First-principles data

rev-vdW-DF2 gives the (010) surface of La2AlSi (Pmc21) (12.1 Å film) a density of states within about 0.2 eV of the Fermi energy of 1.171 states/eV per atom. LAK gives SrBe₂P₂ (No. 139) a hole effective mass m_h* harmonically averaged over directions of 0.266 m0. DFT-LDA gives GaIn₅P₃Sb₃ (No. 25) (remark: doubtful: it includes the strain energy of another functional's geometry) a formation energy from the elements of -0.13 eV atom⁻¹. PET-MAD-S 1.6 (machine-learned potential) predicts that Pt₂PdGe₄ (No. 166) (remark: without LO-TO splitting) has a highest optical phonon frequency at Γ of 220 cm⁻¹.